Simulation summary

Formula & Space group & Theory & net spin moment [μ_B/atom] \\
\hline
NaRh$_{5}$P$_{3}$ & Cmcm, #63 & r2SCAN & 0.00 \\